Simulation summary

At the PET-OMat-S+D3(BJ) (machine-learned potential) level, Rb4Na2AsP [P-6m2] shows a ΔE$_f$ of -0.31 eV/atom. According to GGA-PBEsol, tetragonal ScPd$_5$S (scandium palladium sulfide) [P4/mmm] has a ΔE$_f$ of -0.64 eV/atom. At the HSE level, tetragonal CsNaI$_2$ (cesium sodium iodide) [P4/nmm] shows a ΔE$_f$ of -1.58 eV/atom. According to SevenNet-l3i5 (machine-learned potential), tetragonal Y$_2$AsO$_2$ [I4/mmm] has a ΔE$_f$ of -2.67 eV/atom. At the r²SCAN level, Lu4SiGe3S4 [I-42m] shows a ΔE$_f$ of -1.44 eV/atom. At the r²SCAN level, Y2Ni4Ge2SbAs [Amm2] shows a ΔE$_f$ of -0.73 eV/atom. According to TM, tetragonal TiMo$_2$CN$_2$ [I4mm] has a ΔE$_f$ of -0.66 eV/atom. At the AM05 level, InAsS [P21/m] shows a ΔE$_f$ of -0.34 eV/atom. At the r²SCAN level, hexagonal W-Cu compound WCu$_2$ [P6/mmm] shows a ΔE$_f$ of 0.40 eV/atom. At the HSE level, orthorhombic TaSi$_2$ (tantalum silicide) [Cmcm] shows a ΔE$_f$ of -0.30 eV/atom. In experiments on TaSi2 (hexagonal, P6222), the formation enthalpy is -119.2 kJ/mol, or -0.4118 eV/atom. According to r²SCAN, triclinic SrAg$_2$GeS$_3$Se [P1] has a ΔE$_f$ of -0.87 eV/atom. At the GGA-PBEsol level, ZrTaAlC [Cm] shows a ΔE$_f$ of -0.64 eV/atom. At the r²SCAN level, monoclinic W$_2$O$_2$Cl$_3$F$_3$ [Pm] (remark: doubtful: it includes the strain energy of another functional's geometry) shows a ΔE$_f$ of -2.02 eV/atom. According to SCAN, tetragonal LaMg$_4$Ge$_3$ (lanthanum magnesium germanide) [P4/mmm] (remark: doubtful: it includes the strain energy of another functional's geometry) has a ΔE$_f$ of -0.47 eV/atom. At the optB88-vdW level, trigonal SrRuIrS$_6$ (strontium ruthenium iridium sulfide) [P312] (remark: doubtful: it relaxed to a cell whose proportions differ from the given one's by over 8%) shows a ΔE$_f$ of -0.79 eV/atom. At the r²SCAN level, tetragonal MgY$_2$ScO (magnesium yttrium scandium oxide) [P4/mmm] shows a ΔE$_f$ of -1.32 eV/atom.